Simulation summary

HSE06 hybrid DFT predicts that an O vacancy with added H near the interface of amorphous ZrO2 on amorphous Al2O3 (0.6 Å into the amorphous ZrO2 from interface 1) (remark: one site in one model; the glass itself may hold the carrier; this method missed its lab check) has a transition level above valence band of amorphous ZrO2 (0/-1) of 4.73 eV.